First-principles data

A neutral Li vacancy (site 2 of 3) in Li3VOF5 (space group P1) (30-atom cell) was studied in r2SCAN meta-GGA, where its net spin magnetization integrated over the cell equals 2 μ_B and its highest spin moment of any atom equals 0.600 μ_B. The (010) surface of HfTa2C2 (space group Immm) (6.5 Å film) was studied in r2SCAN meta-GGA, where its vacuum work function equals 3.69 eV. SrPb3V2O8 (space group Amm2) was studied in r2SCAN meta-GGA, where its electronic DOS in a window of about ±0.4 eV centered on the Fermi energy equals 0.240 states/eV per atom, its spin polarization near EF equals 97.52 % and its highest spin moment of any atom equals 1.083 μ_B. Within optB88-vdW, the neutral hafnium vacancy (site 3 of 4) in Hf4SnSe9Te (space group Cm) (30-site supercell, all Δμ = 0 relative to the elemental phases) (remark: doubtful: it includes the strain energy of another functional's geometry) is found to have a defect formation enthalpy ΔHf of 5.74 eV. Within r2SCAN meta-GGA, Ca2IrPd3Sn4 (space group P-4m2) is found to have a lattice parameter a of 4.393 Å and a lattice parameter c of 11.33 Å. Within DFT (PBEsol), the (10-10) surface of NbCo (space group P63/mmc) (4.3 Å film) is found to have a surface energy σ of 3.00 J/m². Sb2AsSe2 (space group C2/m) was studied in rVV10, where its heat of formation equals -0.16 eV per atom. Within r2SCAN+rVV10, a carbon substitutional on nitrogen (site 2 of 4) in Y6ScGaN8 (space group R-3m) (site fraction 1/24) is found to have a substitution energy E_sub of 4.32 eV. Within DFT (PBEsol), Sr4ZnCdGe4O2S12 (space group P-4) is found to have a B0 of 47 GPa. Within DSH, Mg2CuTeO6 (space group P1) is found to have a theoretical widest band gap in the vicinity of the Fermi level of 4.972 eV, a theoretical energy gap between occupied and unoccupied states of 4.972 eV and a highest spin moment of any atom of 0.889 μ_B. The neutral gallium vacancy in Ti2Ga (space group I4/mmm) (27 atoms per supercell) was studied in HSE06 hybrid DFT, where its electronic DOS in a window of about ±0.4 eV centered on the Fermi energy equals 0.324 states/eV per atom. a Sc3Pd7(1 0 0) slab (space group C2/m) (7.0 Å slab) was studied in HSE12s (remark: doubtful: it includes the strain energy of another functional's geometry), where its surface energy σ equals 1.48 J/m². ordered Ba0.5Sr0.5Te (space group R-3m) was studied in DFT (PBEsol), where its V/N equals 38.9 Å³/atom. a GdFe2B2(1 0 1) slab (space group I4/mmm) (6.7 Å slab) was studied in HSE06 hybrid DFT (remark: doubtful: it includes the strain energy of another functional's geometry), where its surface energy σ equals 1.44 J/m². Within DFT (PBEsol), a (001) thin film of Ti2NbGe6 (~14 Å thick ({0001} of the parent hexagonal lattice)) is found to have a vacuum work function of 4.12 eV. Within r2SCAN meta-GGA, TaTi2SiC4 (space group P3m1) is found to have a lattice parameter a of 3.284 Å, a lattice parameter c of 10.88 Å, a density of 5.768 g/cm3, an average nearest-neighbor distance of 1.982 Å and a smallest interatomic separation of 1.877 Å.